Computed values

Calculations on Bi substituting for S (site 1 of 3) in Cu2CdSiS4 [Pmn21] (1 in 16) with HSE06 hybrid DFT yield a computed energy gap between occupied and unoccupied states of 0.776 eV, a net spin magnetization integrated over the cell of 1 μB and a highest spin magnetic moment among all atomic sites of 0.227 μB.
With HSE06 hybrid DFT, we obtain for the neutral niobium vacancy (V_{Nb}) (site 1 of 5) in ordered NbAs0.125P0.875 [P1] (32-site supercell) a computed energy gap between occupied and unoccupied states of 0.000 eV.
Calculations on Zn substituting for Ga (site 3 of 4) in In3Ga4PAs6 [Cm] (1 in 12) with optB88-vdW yield a computed energy gap between occupied and unoccupied states of 0.000 eV.
Calculations on a chromium-for-boron substitution (Cr_{B}) in BMg3N3 [P6_3/mmc] (1/8 substitution) with DFT (PBEsol) (remark: doubtful: the moment doesn't fit the electron count, so bands are partly filled on this k-mesh) yield a computed energy gap between occupied and unoccupied states of 0.000 eV.
With r2SCAN meta-GGA, we obtain for the neutral aluminum vacancy (V_{Al}) in Al2S3 [I4_1md] (40-site supercell) a computed energy gap between occupied and unoccupied states of 1.028 eV.
With PBE0, we obtain for a silver-for-copper substitution (Ag_{Cu}) in CuO6Ta2 [Imm2] (1/4 substitution) a computed energy gap between occupied and unoccupied states of 0.858 eV and a highest spin magnetic moment among all atomic sites of 0.713 μB.
Calculations on a neutral selenium-on-mercury antisite defect (Se_{Hg}) (site 5 of 6) in Hg6Se3Te4Zn [Cm] (42-site supercell) with HISS+SOC yield a computed energy gap between occupied and unoccupied states of 0.057 eV.
With HSE06 hybrid DFT, we obtain for a neutral P vacancy (site 1 of 6) in Nb4AsP3 [Pm] (32-atom cell) a computed energy gap between occupied and unoccupied states of 0.000 eV.
Calculations on a neutral Al vacancy (site 4 of 4) in GaAl2PSb2 [P1] (24-atom cell) with r2SCAN meta-GGA yield a computed energy gap between occupied and unoccupied states of 0.000 eV.
Calculations on a selenium-for-bromine substitution (Se_{Br}) (5-fold site) in Br5K2Ni [I4mm] (1/20 substitution) with DFT (PBEsol) yield a computed energy gap between occupied and unoccupied states of 0.000 eV.
With optB88-vdW, we obtain for a palladium-for-lead substitution (Pd_{Pb}) in B1 PbSe (1/16 substitution) (remark: doubtful: the moment doesn't fit the electron count, so bands are partly filled on this k-mesh) a computed energy gap between occupied and unoccupied states of 0.000 eV.
Calculations on the neutral cadmium vacancy (V_{Cd}) in chalcopyrite As2CdGe [I-42d] (32-site supercell) with DFT (PBEsol) yield a computed energy gap between occupied and unoccupied states of 0.000 eV.